DFT (r2SCAN) run on TaCu (P4/mmm) (remark: doubtful) finished: mean Fermi velocity = 4.818 10⁵ m/s
DFT (r2SCAN) run on B2 AlIr (remark: doubtful) finished: mean Fermi velocity = 3.815 10⁵ m/s